Simulation summary

## In3Sn2PbSb3 [R3, no. 146]
r2SCAN meta-GGA results
cell volume per atom: 29.8 Å^3/atom

## CsH2N [Cm]
DFT (PBEsol) results
cell volume per atom: 18.2 Å^3/atom